r²SCAN run on Nb2PtTi (Ama2, #40) finished: C44 = 137 GPa, C55 = 81.8 GPa, C66 = 81.3 GPa
r2SCAN+U+rVV10 run on CaCl6CrNa (P-31c, #163) finished: electric field gradient V_zz at Cl = 11.5 ×10²¹ V/m², asymmetry parameter η of the Cl EFG tensor = 0.53, absolute value of the nuclear quadrupole coupling constant of chlorine = 22.8 MHz, highest-frequency Cl NQR line = 11.9 MHz
r²SCAN run on CoRu3 (P-6m2, #187) finished: N(E_F) = 0.81 per eV per atom
r2SCAN+rVV10 run on TlSe-type InGaSe2 (I4/mcm) finished: per-atom electron population of the occupied Se(4p) states = 4.4, normalized first moment of the occupied Se 4p projected density of states about E_F = -3.31 eV
r2SCAN+rVV10 run on Ga5I6Tl (C2/m, #12) finished: V/N = 35.6 Å3/atom
r2SCAN+U shifted to the HSE06 gap run on Ca4CoO14Si4Zn (P-4, #81) finished: E_onset (direct absorption, α = 1/μm) = 5.09 eV, calculated onset–gap separation (E_onset − E_gap) = 0.67 eV, E_onset (direct absorption, α = 10/μm) = 6.67 eV, α_direct at λ = 589 nm = 0.00 per μm, maximum theoretical PV efficiency for a 0.5-micrometer-thick absorber (direct absorption only) = 0.0 %
r²SCAN run on Al5MgNi (P4/mmm, #123) finished: hyperbolic spectral bandwidth Δ(ħω) = 0.00 eV, mean ε2 over 800–2500 nm (interband only, no Drude term) = 55
r²SCAN run on AcInO8P2 (P-3, #147) finished: ⟨q_Bader⟩(In) = 2.14 e, ⟨q_Bader⟩(Ac) = 2.43 e, ⟨q_Bader⟩(P) = 3.88 e, ⟨q_Bader⟩(O) = -1.54 e
r²SCAN run on beta-Al2TiO5 (Cmcm) finished: electric field gradient V_zz at Al = 1.89 ×10²¹ V/m², asymmetry parameter η of the Al EFG tensor = 0.69, absolute value of the nuclear quadrupole coupling constant of aluminum = 6.68 MHz, highest-frequency Al NQR line = 1.86 MHz, electric field gradient V_zz at Ti = 1.87 ×10²¹ V/m², asymmetry parameter η of the Ti EFG tensor = 0.47
r²SCAN run on Ni2Pr7Si5 (Pnma, #62) finished: 5d-projected local density of states at the Fermi level per eV per praseodymium atom = 0.82, 3d-projected local density of states at the Fermi level per eV per nickel atom = 0.52, 3p-projected local density of states at the Fermi level per eV per silicon atom = 0.28
r²SCAN run on Al4Ga3MgSr2 (P-4m2, #115) finished: V/N = 21.9 Å3/atom
r2SCAN+rVV10 run on InZrSe2 (P-3m1) finished: interband ε_2 at 0.5 eV = 16, interband ε_2 at 0.75 eV = 12, interband ε_2 at 1 eV = 9.9, interband ε_2 at 1.25 eV = 7.5, interband ε_2 at 1.5 eV = 7.8, interband ε_2 at 2 eV = 8.9
r²SCAN run on PdSc2 (Fd-3m, #227) finished: ⟨q_Bader⟩(Sc) = 1.28 e, ⟨q_Bader⟩(Pd) = -2.23 e
r2SCAN shifted to the HSE06 gap run on BaH3N3NaO6P3 (C2/m, #12) finished: refractive index at 589 nm for light polarized along b = 1.66, RI at 589 nm (5° from the c axis) = 1.67, refractive index (589 nm, nearly ⊥ bc plane) = 1.69
r²SCAN run on GaHoPt (Pnma, #62) finished: intraband plasma frequency = 4.21 eV, rms electron group velocity at E_F = 5.20 ×10⁵ m/s, λ × ρ_0 = 15.2 ×10⁻¹⁶ Ω m², minimum unscreened plasma frequency = 3.48 eV, max. plasma freq. = 4.65 eV, electrical resistivity times electron mean free path (ρ·λ) for transport along the best axis = 12.1 ×10⁻¹⁶ Ω m²
r²SCAN run on Bi2Li3NpSe6 (C2/m, #12) finished: minimum Li–Se interatomic distance = 2.75 Å, minimum Bi–Se interatomic distance = 2.94 Å, minimum Np–Se interatomic distance = 2.95 Å
r²SCAN run on AmFrO8S2 (P-1, #2) finished: hull distance = 0.0 meV/atom, crystallographic density D_x = 4.87 g/cm^3, ΔE_f with SOC = -2.098 eV atom⁻¹
r²SCAN run on CoCrMo (Imma, #74) finished: interband ε_2 at 0.5 eV = 103, interband ε_2 at 0.75 eV = 77, interband ε_2 at 1 eV = 59, interband ε_2 at 1.25 eV = 52, interband ε_2 at 1.5 eV = 52, interband ε_2 at 2 eV = 38
r²SCAN run on In2Pd3PtY2 (P3m1, #156) finished: interband ε_2 at 0.5 eV = 89, interband ε_2 at 0.75 eV = 39, interband ε_2 at 1 eV = 23, interband ε_2 at 1.25 eV = 16, interband ε_2 at 1.5 eV = 11, interband ε_2 at 2 eV = 7.5
r2SCAN+rVV10 shifted to the HSE06 gap run on La3Na3PaS8 (R-3m, #166) finished: n(0) = 2.18, high-frequency dielectric constant ε_∞ = 4.75, optical constant n at 589 nm = 2.24, Δn(λ → ∞) = 0.167, optical birefringence at 589 nm = 0.192, E_onset (direct absorption, α = 1/μm) = 1.87 eV
HSE run on K2MgSe4Si (I-42m, #121) finished: calculated smallest direct band-gap energy E_g,dir = 3.71 eV, calculated E_g (with SOC) = 3.69 eV
r²SCAN run on Au3CuPd12 (P4/mmm, #123) finished: ⟨q_Bader⟩(Pd) = 0.01 e, ⟨q_Bader⟩(Cu) = 0.31 e, ⟨q_Bader⟩(Au) = -0.16 e
r²SCAN run on ordered Cu3Sn0.5Ge0.5 (P-6m2, #187) finished: 3d-projected local density of states at the Fermi level per eV per copper atom = 0.089, 5s-projected local density of states at the Fermi level per eV per tin atom = 0.050, 5p-projected local density of states at the Fermi level per eV per tin atom = 0.43, 4s-projected local density of states at the Fermi level per eV per germanium atom = 0.060, 4p-projected local density of states at the Fermi level per eV per germanium atom = 0.42
r²SCAN run on BaGaN (C2/m, #12) (remark: metallic, and in good metals electrons carry most of the heat) finished: bulk/shear modulus ratio = 1.61, longitudinal wave speed c_L = 4.08 km s⁻¹, transverse sound velocity = 2.38 km s⁻¹, average sound speed v_avg = 2.64 km s⁻¹, Θ_D = 274 K, lower limit of lattice thermal conductivity = 0.60 W/mK